gas-phase ligand-exchange reaction W(CH3)6 + GeH4 → WH(CH3)5 + GeH3CH3 by r2SCAN-D4//ωB97X-D3(BJ) (remark: not checked against measurements) → H(products) − H(reactants) at 298 K -30.9 kJ mol⁻¹
V_As–F complex near the Al2O3/cation-terminated In0.5Ga0.5As(001) interface, 4.9 Å into the In0.5Ga0.5As from interface 1, the upper cation-terminated (001) face of In0.5Ga0.5As against Al2O3 by HSE06 (remark: one site in one model) → M_tot (spin) for charge state +1 1 μB, shortest bond length of the F atom, to In, charge state +1 2.162 angstrom, partial charge of the fluorine atom from intrinsic atomic orbitals, charge state +1 -0.55 e, maximum Hirshfeld spin moment on a single atom (Ga), charge state +1 0.42 μB
regular Si atom (as a self-trapping site) near the interface of SiO2 on Si(110), 4.4 Å into the amorphous SiO2 from interface 1, at a site bonded to 4 O by HSE06 (remark: one site in one model; shallow levels aren't counted) → thermodynamically stable charge state across the entire band gap of Si 0.00 e
polar orthorhombic (Pca21) ZrO2 with Si on 3.12% of the cation sites and Ce on 3.12% of the cation sites, stress-free, one quasi-random Zr30SiCeO64 cell, single domain, axis 1 the long one and 3 along the polarization as counted from fluorite by HSE06 (remark: not checked against measurements) → elastic modulus C11 294 GPa, elastic modulus C22 381 GPa, elastic modulus C33 388 GPa, elastic modulus C23 129 GPa, elastic modulus C13 88 GPa, elastic modulus C12 113 GPa
amorphous 1:2:1 indium-gallium-zinc oxide, In atom (bonded to 6 O; 3.14 Å from the defect) at interstitial H (charge +1; as a hydroxyl; nearest metals Ga at 2.4 Å, Ga at 2.5 Å, Zn at 2.9 Å, In at 3.1 Å and Ga at 3.2 Å) by LAK on r2SCAN geometries (remark: such values missed their lab check, which had only other elements; a learned potential made the glass) → ¹¹⁵In NQCC (C_Q) 125 MHz
TiO2(001) (anatase, hydroxylated, terminal OH at 4.7 nm⁻²), surface O atom (bonded to 2 Ti, and to O of the adsorbate; 2.0 Å below the adsorbate-free surface's top heavy atom) beside adsorbed atomic O, coverage 0.78 per nm² by r2SCAN ΔSCF on r2SCAN+rVV10 geometries (remark: the real surface's full reconstruction is left out; a bond of the surface opens) → O 1s initial-state shift vs. the substrate line 1.74 eV
polar Pca2_1 ZrO2(111) slab between the (0001) faces of two ruthenium electrodes shorted together, 6 cation planes thick, hcp Ru strained to fit the film, abrupt single-domain model, polarization counted from cubic fluorite, polarized from bottom to top, with one O vacancy just above cation plane 5 from the bottom (by its place in the cubic fluorite), on a site that is fourfold in the bulk, one per 46 Å², neutral cell by RPBE on r2SCAN+rVV10 geometries (remark: not checked against measurements) → uncorrected vacancy formation energy referenced to O2 at 0 K 4.98 eV
gaseous ZnPh2, name: diphenylzinc by G0W0@ωB97X-D3(BJ)//ωB97X-D3(BJ) → BE of occupied level 1 (levels counted from the highest, degeneracies grouped) 9.0 eV
ZrHfO4 (space group Pc, monoclinic), nitrogen-scandium pair (NO–ScHf), polar orthorhombic phase, Hf and Zr in alternate (001) planes, charge +1, spin 1/2, on the O site with 2 Hf and 1 Zr at a mean 2.11 Å, about C1 symmetry, nucleus: O with 1 N at 1.39 Å, 1 Hf at 2.20 Å, 1 Sc at 2.27 Å and 1 Zr at 2.44 Å, 1.39 Å from the atom with the most spin by HSE06 → N_p↑ − N_p↓ in the atom's PAW sphere 0.093 electrons
bare (110)-oriented tungsten surface, surface W atom (bonded to 10 W, and to 2 C of the adsorbate; level with the adsorbate-free surface's top heavy atom) beside the adsorbed product of the step W(CO)5* → W(CO)4* + CO* (earlier: W(CO)6 dissociates at its bond to CO), coverage 0.88 per nm² by r2SCAN ΔSCF on r2SCAN+rVV10 geometries (remark: its lab check passed, but had no case like this; the product may have lower forms) → BE(W 4f7/2) relative to the Fermi edge with single-line experimental calibration 31.06 eV, W 4f7/2 binding energy shift relative to the substrate peak -0.33 eV, W 4f7/2 initial-state shift vs. the substrate line -0.26 eV, relaxation contribution to the W 4f7/2 chemical shift with respect to the substrate peak -0.07 eV
amorphous In-Zn oxide (In:Zn = 1:5), O atom (bonded to 2 In and 2 Zn; 2.84 Å from the defect) at two interstitial H from a split H2 (charge 0; as one H on metal and a hydroxyl; the metals nearest to either H are Zn at 1.6 Å, Zn at 2.4 Å, Zn at 2.5 Å, In at 2.6 Å and In at 2.7 Å) by LAK on r2SCAN geometries (remark: such values missed their lab check; a learned potential made the glass; includes a lasting rearrangement of the glass) → nuclear quadrupole coupling constant C_Q of ¹⁷O 3.69 MHz
bare (111)-oriented palladium surface, Cl atom (in Cl4W; bonded to W) of the adsorbed product of the step WCl5 → WCl4* + Cl*, coverage 0.95 per nm² by r2SCAN on r2SCAN+rVV10 geometries (remark: the product may have lower forms) → Cl Bader charge (ground state) -0.47 e, Q_Bader of Cl (final state, incl. core-hole charge) 0.03 e, Bader electron gain ΔN of the adsorbate in response to core ionization (overestimates the transferred charge) 0.77
heavily doped SiGe (F-43m) with 1.56% substitution of Ge by Mg ([Mg] = 3.7×10²⁰ cm⁻³), ordered alloy, periodic array of neutral dopants, at the undoped r2SCAN lattice, no spin-orbit coupling by TASK on r2SCAN geometries (remark: not checked against measurements; its carriers are neither clearly free nor bound) → shift of the conduction band minimum on doping, referenced to the host atomic cores 0.035 eV, conduction-band-edge spectral weight after doping 98 %, Mg character of the CBM 0.1 %, spin splitting at the bottom of the conduction band (E_minority − E_majority) 0.010 eV
F segregated to the Σ17 (530)[001] symmetrical tilt grain boundary in body-centered cubic Mo, interstitial, 3.46 solute atoms per nm² by r2SCAN + Landauer transport (remark: this method missed its lab check on pure metals' clean boundaries; the solute changed the boundary's structure; may not be converged) → Δγ_GB (specific resistance change from the clean GB) 0.104 fΩ m², RA 0.964 fΩ m², electron reflection coefficient R (mean) 53.6 %, Landauer conductance per unit area 0.5561 ×10¹⁵ S/m²
rhombohedral AlLaO3, calcium-nitrogen pair (CaLa–NO), charge +2, atom: N with 2 O at 1.51 Å, 1 Al at 1.84 Å, 1 Ca at 2.29 Å and 3 La at 3.17 to 3.24 Å, part of the defect by r2SCAN ΔSCF (remark: such values missed their lab check) → N 1s core-level shift with respect to N_O in the -1 charge state 6.57 eV, N 1s BE shift due to initial-state effects, relative to the N-on-O defect at q = -1 5.86 eV, final-state contribution to the N 1s core-level shift relative to N on the O site in charge state -1 0.71 eV
O vacancy with added F near the interface of SiO2 on Si0.75Ge0.25(110) strained to Si, 0.3 Å into the amorphous SiO2 from interface 1 by HISS (remark: one site in one model; not checked against measurements) → binding energy of F relative to a free F atom (positive if bound), charge state 0 before and after binding 3.93 eV, binding energy with respect to free atomic fluorine (positive if favorable) for a Fermi level at the Si0.75Ge0.25 valence band edge 4.82 eV, binding energy relative to an isolated F atom with the Fermi level at midgap of Si0.75Ge0.25 (positive = bound) 4.24 eV, E_b vs. free F atom (E_F = E_c of Si0.75Ge0.25, > 0 if bound) 4.07 eV
glassy GeSe2, reaction Se-Se + HCl → Se-Cl + H-Se of one molecule with one Se-Se bond, at one 2.35 Å bond picked as typical, with the attacked Se bonded to 1 Se and 1 Ge, and the leaving Se to 1 Se and 1 Ge at an angle of 99° to the bond by r2SCAN+rVV10 (remark: this method missed its lab check on reaction energies; a learned potential made the glass) → ΔG_r (T = 25 °C, p_i = 1 bar for every gas) 1.04 eV, ΔG_r (T = 400 °C, p_i = 1 bar for every gas) 1.59 eV, ΔG_r (T = 900 °C, p_i = 1 bar for every gas) 2.29 eV
F-terminated Si(100)-(2×1) (one F per dimer atom), etch step F(g) → F (on the site's own Si), with the surface's Si-Si parted (the first reaction of F• near the Si-Si dimer bond of (*Si)2(*SiF)SiF; biaxially strained by -2%), 1.14 nm² cell by r2SCAN+rVV10 (remark: the etchant has already bound at the start; the saddle may be that of another motion; so low a frequency is only rough) → lower bound for the imaginary wavenumber at the transition state 152 cm^-1
an O vacancy near the interface of orthorhombic Hf0.5Zr0.5O2(100) on amorphous SiO2, 1.9 Å into the amorphous SiO2 from interface 1 by TASK (remark: one site in one model; a metastable level in HSE06; the defect moves or rebonds away from this site; a nearby site is lower; a lower state of another sort isn't counted; the same calculation in HSE06 missed its lab check) → (+2/+1) charge transition level above the VBM of orthorhombic Hf0.5Zr0.5O2 3.76 eV
cubic AlAs (space group F-43m, cubic), Mg_Al at the Al core of the 90° Shockley partial dislocation, Burgers vector 1/6⟨112⟩, line along ⟨110⟩, glide plane (111), core structure: glide set, with the double-period reconstruction, one defect per 16.1 Å of line by r2SCAN (remark: not checked against measurements; includes the potential of a charged line, which depends on the cell) → +1/-1 charge-state transition energy at the dislocation core, referenced to the bulk valence band edge 1.16 eV
cleavage of the Mo–O bond by aqueous H2PO4⁻ in the MoO2(OH)-OMoO2OH cluster model of MoO3, 3 further explicit waters, etchant at 1 mol/L, a path on which the metal first binds the new group by ωB97M-V/SMD//B3LYP-D4 (remark: this method missed its lab check; the change with temperature is unreliable; the metal has fewer neighbors than in many solids, so may react far more easily than its film; the metal may hold too few waters; ωB97M-V's barriers on metals are below measured ones; forms with a further bridge, which can be much lower, were left out) → lg(k/s⁻¹) per bond from Eyring theory at 80 °C and c(etchant) = 1 mol/L 8.1
Ir(hfac)(CO)2 adsorbed on Ir(211) precovered with 5.5 CH3 per nm², 1.82 nm² cell, hfac: hexafluoroacetylacetonate by rev-vdW-DF2 → intra-adsorbate Ir–O bond length 2.19 angstrom, longest carbon-fluorine bond length in the adsorbate 1.36 angstrom
bare tetragonal SrTiO3(001), SrO-ended, ordered monolayer of the phosphonic acid C8H19O3P (R-PO(OH)2 → RPO3H* + H*, R = octyl, H* on a surface anion) by r2SCAN+rVV10 on rev-vdW-DF2 geometries (remark: this kind of calculation missed its lab check; at one density or more, protons moved, so the layer isn't quite the equation's product; at one density or more, includes a rearrangement of the surface) → optimal packing density among 2.2, 3.3 and 4.95 (lowest energy per molecule) 2.20 molecules/nm²
amorphous indium zinc oxide with an atomic In:Zn ratio of 1:1, O atom (of a hydroxyl; neighbours Zn at 2.01 Å (which has 3 O), In at 2.17 Å (5 O); H at 1.001 Å; 1.0 Å from the defect) at an O vacancy holding two H (charge +2; as one H on metal and a hydroxyl; the missing O was bonded to 3 In and 1 Zn; nearest metals Zn at 1.8 Å, In at 2.2 Å, In at 2.3 Å, In at 2.8 Å and In at 3.0 Å) by HSE06 on r2SCAN geometries (remark: such values missed their lab check; a learned potential made the glass; the sign means little, as η is near 1) → nuclear quadrupole coupling constant C_Q of ¹⁷O -4.11 MHz, quadrupolar asymmetry parameter η_Q 0.90
solid Pd(C11H5F6N2)(hfac) (C11H5F6N2 has SMILES FC(F)(F)c1cc(C(F)(F)F)c(-c2ccccn2)[n-]1), molecular crystal, space group P-1, 8 formula units per primitive cell by r2SCAN+rVV10//rev-vdW-DF2 (remark: the same calculation in rev-vdW-DF2 missed its lab check on differences between like compounds) → E_sub (no ZPE or thermal corrections) 165.8 kJ mol⁻¹, estimated sublimation enthalpy ΔH_sub at 298 K (static ΔE_sub − 2RT) 160.9 kJ mol⁻¹
amorphous 3:1:1 indium-gallium-zinc oxide, O atom (bonded to 4 In; to 3 In without the defect; 3.97 Å from the defect) at interstitial H (charge +1; as a hydroxyl; nearest metals Zn at 2.3 Å, In at 2.6 Å, In at 2.6 Å, In at 2.6 Å and In at 3.0 Å) by r2SCAN (remark: not checked against measurements; a learned potential made the glass; the structure isn't a minimum in HSE06; includes a lasting rearrangement of the glass; without the cell's charged background, about 0.2 eV higher per unit of positive charge; with the core hole its sign may differ) → O 1s binding energy shift in the initial-state approximation, relative to the O mean in the pristine film 0.27 eV, initial-state ΔBE(O 1s) vs. the same atom without the defect 0.20 eV
amorphous Ga-Zn oxide (Ga:Zn = 1:1), O atom (bonded to 2 Ga and 2 Zn; 3.80 Å from the defect) at an O vacancy (charge +2; the missing O was bonded to 1 Ga and 2 Zn; nearest metals Zn at 1.9 Å, Ga at 2.4 Å, Zn at 2.4 Å, Ga at 2.7 Å and Zn at 2.8 Å) by r2SCAN (remark: such values missed their lab check; a learned potential made the glass) → nuclear quadrupole coupling constant C_Q of ¹⁷O -1.67 MHz, quadrupolar asymmetry parameter η_Q 0.87
polar Pca2₁ phase of Hf0.5Zr0.5O2 doped with N on 3.12% of anion sites and compensated by vacancies on 1.56% of O sites, (001) film at -2% biaxial strain, one quasi-random Hf16Zr16O61N2 cell by LDA (remark: not checked against measurements) → computed E_gap (counting any defect levels) 3.32 eV
surface-hydroxylated m-HfO2(-111) (2.3 OH_t and 2.3 OH_br per nm²), surface Hf atom (bonded to 6 O and H; 1.6 Å below the adsorbate-free surface's top heavy atom; one of 2 alike) beside intact adsorbed BH3, coverage 0.76 per nm² by r2SCAN ΔSCF on r2SCAN+rVV10 geometries (remark: its lab check passed, but had no case like this; less sure for a transition metal in a compound) → Hf 4f7/2 binding energy shift relative to the substrate peak 0.25 eV, Hf 4f7/2 initial-state shift vs. the substrate line 0.16 eV, relaxation contribution to the Hf 4f7/2 chemical shift with respect to the substrate peak 0.09 eV
gaseous Rh(NH2), name: amidorhodium by binary-encounter-Bethe (BEB) theory on Hartree-Fock orbitals with an ωB97M-V threshold (remark: not checked against measurements) → electron-impact TICS at 8 eV 0.0383 Å²
Si-O bond breaking by acid hydrolysis (H3O⁺, aqueous) in the Si(OSiH3)F2-OSiH3 cluster model of SiO2, 6 further explicit waters, etchant at 1 mol/L, associative path by PBE0-D3(BJ)/SMD//B3LYP-D4 (remark: this method missed its lab check; probably too high, as the hydronium must stay beside the bond) → activation free energy at 25 °C (largest rise from the reactants or any earlier minimum) 62.7 kJ mol⁻¹, lg(k/s⁻¹) per bond from Eyring theory at 25 °C and c(etchant) = 1 mol/L 1.8
non-crystalline SiCN hydrogenated to 21 at.% H (cell formula Si46N32C26H28), reaction Si-C + HCl → Si-Cl + H-C of one molecule with one Si-C bond, mean over 2 typical bonds by PBE0-D3(BJ) on r2SCAN+rVV10 geometries (remark: the same calculation in r2SCAN+rVV10 missed its lab check on reaction energies; the glass is a bond-switching model; this glass's gap and easiest reactions may be those of defects; many such bonds gave no path) → net reaction energy E_rxn (reference: molecule in vacuum and empty glass matrix, negative values favorable) -0.72 eV